First-principles data

Calculations on MgZn11Ti24O60 (Imm2, no. 44) with DFT-r2SCAN yield a volume per atom of 13.2 A^3/atom.

With r2SCANh, we obtain for Y3CoO6 (Cmc21) a largest local moment of 2.80 Bohr magnetons, a net magnetization of 0.35 T and an E(lowest non-FM order) − E(FM) of 1 meV per magnetic atom.